First-principles data

[r²SCAN] ThScCu4 (F-43m), (211) surface: surface energy = 1.44 J/m²
[r2SCAN+rVV10] Na6Bi2O (No. 148), (10-14) surface plane: surface energy = 0.37 J/m²